Computed values

r²SCAN gives CaAg2GeS4 in Pmn21 a calculated energy gap of 1.86 eV. r²SCAN gives In4PtIr2Sr in P4/mmm a net magnetization of 0.00 Bohr magnetons per atom. r²SCAN gives rhombohedral double perovskite BiBa2SbO6 a heat of formation of -2.24 eV atom⁻¹. r2SCAN+rVV10 predicts that SnPb4Te5 in I4/mmm has a net magnetization of 0.00 Bohr magnetons per atom. r2SCAN+U gives Li4Rb2O3 in C2/m a crystallographic density Dx of 3.39 g/cc and an E_hull (compound itself excluded from the hull) of 67 meV/atom. PBE gives Ta2Cs3Te6 in Cmmm a cell volume per atom of 44.7 Å^3/atom. r²SCAN predicts that IrNiCa2I in P-6m2 has a heat of formation of -0.83 eV atom⁻¹. r2SCAN+rVV10 gives FeSr2As2 in Ibam a heat of formation of -1.00 eV atom⁻¹. r2SCAN+rVV10 gives CaCo2O4 in P21/m a B0 of 168 GPa. r²SCAN predicts that TiSrNa2O4 in I-42m has a cell volume per atom of 14.1 Å^3/atom. r²SCAN predicts that Mg3Li4O5 in R-3m has a crystallographic density Dx of 2.93 g/cc, an E_hull (compound itself excluded from the hull) of 27 meV/atom and a cohesive energy per atom of 4.59 eV atom⁻¹. PBE predicts that ordered LiBr0.5Cl0.5 in P-4m2 has a cell volume per atom of 23.2 Å^3/atom.